Computed values

When ordered Sn0.5Ge0.25Si0.25 (Pmm2, orthorhombic) ((001) biaxial strain, ε = +0.75%) is calculated with GFN1-xTB (tight binding), the E_strain is 0.696 meV atom⁻¹ and the average in-plane normal stress (+ tensile, − compressive) is 0.547 GPa. We ran PET-OMAD-S (machine-learned potential) on ordered In0.5Al0.5Bi (Pmmm, orthorhombic) (sheared by +5.4% between the [001] and [100] axes) and found that its E_strain is 4.349 meV atom⁻¹ and its shearing stress is 0.970 GPa. When w-aluminium nitride (-1.5% [11-20] uniaxial strain) is calculated with DFT (PBEsol), the E_strain is 2.444 meV atom⁻¹ and the axial stress under uniaxial loading (tensile positive) is -4.947 GPa. We ran PET-OMat-S (machine-learned potential) on PtPd2NiSi2 (P-4m2, tetragonal) ((100) biaxial strain, ε = +0.75%) and found that its E_strain is 0.961 meV atom⁻¹ and its average in-plane normal stress (+ tensile, − compressive) is 1.371 GPa. When TaNbWC3 (P3m1) (-0.5% biaxial strain in the (0001) plane) is calculated with PET-OMat-S (machine-learned potential), the E_strain is 0.843 meV atom⁻¹ and the average in-plane normal stress (+ tensile, − compressive) is -2.472 GPa. When L12 TaCo3 (Pm-3m) (+1.5% biaxial strain in the (110) plane) is calculated with CHGNet 0.3.0 (machine-learned potential), the E_strain is 4.804 meV atom⁻¹ and the average in-plane normal stress (+ tensile, − compressive) is 4.082 GPa. We ran DFT (PBEsol) on an atomically thin sheet of ordered Mg0.5Cd0.5Cl2 (uniaxial strain ε_yy = +4%, y in-plane and ⊥ shortest lattice vector) and found that its E_strain is 5.167 meV atom⁻¹ and its 2D uniaxial stress σ (positive in tension) is 1.187 N/m. When ordered Sn0.5Ge0.5O2 (Cmmm, orthorhombic) ((010) biaxial strain, ε = -1.5%) is calculated with rigid-ion Morse (force field), the E_strain is 10.19 meV atom⁻¹ and the average in-plane normal stress (+ tensile, − compressive) is -10.58 GPa. We ran PET-MAD-S 1.6 (machine-learned potential) on an atomically thin sheet of ordered Sn0.5Ge0.5Te (biaxially strained in plane by +4%) (remark: doubtful: it relaxed to a cell whose proportions differ from the given one's by over 8%) and found that its E_strain is 18.90 meV atom⁻¹ and its average in-plane stress σ_2D (+ tensile, − compressive) is 1.322 N/m. When CoAg (P-6m2, hexagonal) (under biaxial strain of -3% in the (11-20) plane, other dimensions fixed) is calculated with MACE-MPA-0 (machine-learned potential), the E_strain is 25.89 meV atom⁻¹ and the average in-plane normal stress (+ tensile, − compressive) is -10.20 GPa. We ran DFT (PBEsol) on K4PbI6 (Pbam, orthorhombic) (uniaxial ε_[001] = +3%, ε_⊥ = 0) and found that its E_strain is 2.503 meV atom⁻¹ and its axial stress under uniaxial loading (tensile positive) is 0.657 GPa. We ran PET-OMAD-S (machine-learned potential) on Ti3CN2 (P-3m1, trigonal) (sheared by +1.5% between the [0001] and [11-20] axes) and found that its E_strain is 1.342 meV atom⁻¹ and its shearing stress is 3.007 GPa. When LaAlSi (I41md) (+1.2% biaxial strain in the (001) plane) is calculated with DFT-LDA, the E_strain is 2.774 meV atom⁻¹ and the average in-plane normal stress (+ tensile, − compressive) is 1.703 GPa. We ran GFN1-xTB (tight binding) on bismuth(III) telluride (R-3m, rhombohedral) (under biaxial strain of +1% in the (0001) plane, other dimensions fixed) and found that its E_strain is 2.472 meV atom⁻¹ and its average in-plane normal stress (+ tensile, − compressive) is 1.182 GPa. We ran PET-OMat-S (machine-learned potential) on ZrPtSi (Pnma, orthorhombic) (sheared by +0.75% between the [100] and [001] axes) and found that its E_strain is 0.287 meV atom⁻¹ and its shearing stress is 0.738 GPa. We ran DFT-LDA on NiAs-type SnCu (-3% [0001] uniaxial strain) (remark: doubtful) and found that its E_strain is 8.017 meV atom⁻¹. We ran DFT (PBEsol) on zinc-blende ZnS (+2% [111] uniaxial strain) and found that its E_strain is 2.715 meV atom⁻¹ and its axial stress under uniaxial loading (tensile positive) is 2.417 GPa. When 1T-titanium(IV) sulfide ((0001) biaxial strain, ε = -1%) is calculated with DFT-LDA, the E_strain is 1.924 meV atom⁻¹ and the average in-plane normal stress (+ tensile, − compressive) is -1.740 GPa. When ScAl3C3 (P6_3/mmc, hexagonal) ((0001) biaxial strain, ε = +1.5%) is calculated with DFT (PBEsol), the E_strain is 6.493 meV atom⁻¹ and the average in-plane normal stress (+ tensile, − compressive) is 6.401 GPa. When SnSi6C7 (R3m, rhombohedral) (+1.5% [11-20] uniaxial strain) is calculated with PET-MAD-S 1.6 (machine-learned potential), the E_strain is 2.955 meV atom⁻¹ and the axial stress under uniaxial loading (tensile positive) is 5.664 GPa. When GaAl6P7 (R3m, rhombohedral) (uniaxial ε_[1-100] = +3%, ε_⊥ = 0) is calculated with GFN1-xTB (tight binding), the E_strain is 7.257 meV atom⁻¹ and the axial stress under uniaxial loading (tensile positive) is 3.514 GPa. When zinc-blende ZnTe (+1.6% [001] uniaxial strain) is calculated with bond-order (force field), the E_strain is 0.911 meV atom⁻¹ and the axial stress under uniaxial loading (tensile positive) is 0.676 GPa. When SbNbN2Cl2 (R3m, rhombohedral) (sheared by +4.5% between the [1-100] and [0001] axes) is calculated with r²SCAN+rVV10, the E_strain is 1.538 meV atom⁻¹ and the shearing stress is 0.663 GPa. We ran SevenNet-l3i5 (machine-learned potential) on MgPb4Se3Te2 (Cm) (+2.25% shear strain between [100] and [010]) and found that its E_strain is -3.690 meV atom⁻¹ and its shearing stress is 0.275 GPa. We ran LAK on MgSiPAs (R3m) (+3% biaxial strain in the (0001) plane, other dimensions held) (remark: doubtful) and found that its E_strain is 17.07 meV atom⁻¹. When Na2MgSn (P6_3/mmc, hexagonal) (-1% [0001] uniaxial strain) is calculated with WC, the E_strain is 0.353 meV atom⁻¹ and the axial stress under uniaxial loading (tensile positive) is -0.410 GPa. We ran DFT (PBE) on La4BiSb3 (Pm-3m) (-2.25% uniaxial strain along [001], other dimensions held) and found that its E_strain is 6.933 meV atom⁻¹ and its axial stress under uniaxial loading (tensile positive) is -2.908 GPa. We ran DFT (PBEsol) on SnGeSb2Te5 (Cm) (+2% biaxial strain in the (010) plane) (remark: doubtful) and found that its E_strain is 6.050 meV atom⁻¹. When LaB2 (P6/mmm) (+3% biaxial strain in the (11-20) plane) is calculated with r2SCAN meta-GGA (remark: doubtful), the E_strain is 4.264 meV atom⁻¹. When a sheet of PbZnTe2 (+1% biaxial strain in its plane) is calculated with AM05, the E_strain is 1.489 meV atom⁻¹ and the average in-plane stress σ_2D (+ tensile, − compressive) is 0.582 N/m. We ran SevenNet-0 (machine-learned potential) on rutile VO2 (P42/mnm) (+1.6% biaxial strain in the (100) plane) and found that its E_strain is 3.675 meV atom⁻¹ and its average in-plane normal stress (+ tensile, − compressive) is 2.376 GPa. We ran DFT (PBEsol) on Mg5Cd3S8 (P222) (-0.5% uniaxial strain along [100]) and found that its E_strain is 0.059 meV atom⁻¹ and its axial stress under uniaxial loading (tensile positive) is -0.132 GPa.